DFT results

Formula	Space group	Case	lab value	Functional	Remark	Electron band mass [m_e]
Al2O4Zn spinel	-	ε_biax = -1.2% in the (001) plane	-	DFT-PBEsol	-	0.35
MoS4Se4W3	Pm, no. 6	+1.5% strain applied along the [010] axis	-	DFT-PBE	-	0.68
ZnS	P63mc	+1% biaxial strain in the (0001) plane	unstrained ZnS (phase not stated): electron mass = 0.27 m_e (300 K, zincblende and wurtzite not distinguished)	DFT-PBEsol	-	0.17
ClScTe	-	isolated sheet, +2% uniaxial strain along the shortest lattice vector, other dimensions fixed	-	r²SCAN+rVV10	-	0.87
Li3Bi	P63/mmc	-1.6% uniaxial strain along [0001]	-	PBE+D3	-	0.28
HgZnF4	I41/amd	-	-	DFT-PBE	-	0.32
SSe3W2	Cm, no. 8	+3% biaxial strain parallel to (100), zero out-of-plane strain	-	GFN1-xTB (tight binding)	doubtful	0.62
thortveitite-type In2O7Si2	-	-	-	DFT-PBEsol	-	0.35